Calculated properties

With DFT-PBEsol, we obtain for trigonal CaHf4Mo4Sn3B12 (P-3m1) an incompressibility of 125 GPa. With DFT (r2SCAN), we obtain for trigonal Bi2Te3O12 (P-3m1) an incompressibility of 78 GPa. With DFT-PBEsol, we obtain for tetragonal AcRhSi3 (I4mm) an incompressibility of 121 GPa. With DFT (r2SCAN), we obtain for tetragonal BaMn4FeGeAs2 (P4/mmm) an incompressibility of 61 GPa. Calculations on monoclinic NbNi4IrCuTe2 (C2/m) with DFT (r2SCAN) yield an incompressibility of 112 GPa. Calculations on hexagonal Tc7CN2 (P-6m2) with DFT (r2SCAN) yield an incompressibility of 360 GPa. Calculations on monoclinic Rb2Ta2WTeO12 (C2/m) with DFT (r2SCAN) yield an incompressibility of 128 GPa. With DFT (r2SCAN), we obtain for monoclinic Sc2MoO6 (P2/c) an incompressibility of 184 GPa.